Simulation summary

compound & symmetry & theory & electron effective mass [m_0] \\
\hline
Li$_{2}$MnNpS$_{4}$ & P2/m, no. 10 & DFT (r2SCAN) & 7.40 \\
C$_{11}$H$_{10}$F$_{2}$O$_{2}$ & P$\bar{1}$, no. 2 & r2SCAN+rVV10 & 6.70 \\
Ho$_{2}$Si$_{4}$CN$_{6}$ & P2$_{1}$/c, no. 14 & DFT (r2SCAN) & 1.70 \\
Tl$_{2}$CuBr$_{4}$ & P4/mmm, no. 123 & r2SCAN+rVV10 & 7.20 \\
BaTi$_{2}$TeO$_{8}$ & C2/m, no. 12 & DFT (r2SCAN) & 3.70 \\
Rb$_{2}$RuBrCl$_{5}$ & I4mm, no. 107 & r2SCAN+rVV10 & 14.00 \\
MnZr$_{2}$TaO$_{8}$ & C2/m, no. 12 & r2SCAN+U & 1.60 \\
Ta3AsP6O24 & R3 & DFT (r2SCAN) & 6.30 \\
RaCaBr$_{4}$ & P2/c, no. 13 & r2SCAN+rVV10 & 0.35 \\
AgAlO$_{2}$ (silver aluminum oxide) & R3m, no. 160 & DFT (r2SCAN) & 0.39 \\
Gd$_{3}$O$_{4}$Br & Cmcm, no. 63 & DFT (r2SCAN) & 0.76 \\
Cs2Li2ZrTe4 & C222 & r2SCAN+rVV10 & 1.30 \\
Li$_{2}$Cd$_{2}$SbP & R3m, no. 160 & DFT (r2SCAN) & 0.08 \\
CuPdGaO4 & Imma & DFT (r2SCAN) & 0.71 \\
C3H10CaCl2N2O4 & P-1 & r2SCAN+rVV10 & 8.20 \\
Cs$_{3}$HgMn$_{2}$Br$_{9}$ & R3m, no. 160 & r2SCAN+U+rVV10 & 0.56 \\